Li2InMg [Fm-3m], at 2 GPa by PBEsol (remark: doubtful) -> average electron speed at the Fermi level 10.21 10⁵ m/s
NiIn3 [P4/mmm] by PBE -> average electron speed at the Fermi level 7.306 10⁵ m/s, Hill shear modulus 10.38 GPa, E$_{VRH}$ 29.11 GPa, elastic constant C$_{11}$ 78.11 GPa, elastic constant C$_{12}$ 49.28 GPa, elastic constant C$_{13}$ 30.90 GPa
L12 Fe$_3$Pt [Pm$\bar{3}$m] by r2SCAN+rVV10 (remark: doubtful) -> average electron speed at the Fermi level 2.981 10⁵ m/s
SbNbCSn [P3m1], under an applied pressure of 0.5 GPa by r2SCAN+rVV10 -> average electron speed at the Fermi level 4.031 10⁵ m/s